Within a mean-field microkinetic model on optB88-vdW//rev-vdW-DF2 (worse than guessing on published processes), thermal ALD Ir on Ir(111), pulse sequence IrCl₃ → 1,3-cyclohexadiene (doses: 10 Pa for 2 s then 100 Pa for 10 s, with 5 s purges, chd: 1,3-cyclohexadiene) (remark: this model missed its lab check; no growth of Ir; that may be false, as this functional puts deposition too far uphill) is found to have a net GPC (Ir, 100 °C) of 0.00 atoms/nm² and a net GPC (Ir, 200 °C) of 0.15 atoms/nm².
Within a mean-field microkinetic model on rev-vdW-DF2 (worse than guessing on published processes), two-step thermal ALD of IrSi on the Si termination of IrSi(011) (axis convention b < a < c) with the IrF₆ half-cycle followed by the SiH₃N(CH₃)₂ half-cycle (doses: 10 Pa for 2 s then 100 Pa for 10 s, with 5 s purges) (remark: this model missed its lab check; some by-products' volatility is assumed; saturation is unsure, as dense layers rebuild the surface; by-products leave only because the model's crowding weakens their binding; self-limited growth, off the film's composition, with solid C favoured; the amount may depend on the film's assumed reach) is found to have a net GPC (Ir, 200 °C) of 5.3 atoms/nm², a net GPC (Si, 200 °C) of 8.9 atoms/nm², a net GPC (Ir, 400 °C) of 16 atoms/nm² and a net GPC (Si, 400 °C) of 27 atoms/nm².